First-principles data

Formula, Symmetry, System, Theory, Incompressibility [GPa], expt.
TiNb2CN2, P-6m2, -, DFT (PBEsol), 298, -
brucite MgH2O2, P-3m1, +3.6% shear strain between [11-20] and [1-100], PBE+D3(BJ), 56, "unstrained MgH2O2 (brucite, P-3m1): bulk modulus = 40 GPa (298 K)"
NbCu2Al, Fm-3m, -, PET-OMAD-S (machine-learned potential), 147, -
TiTaRhAl, P4mm, -, DFT (PBEsol), 169, -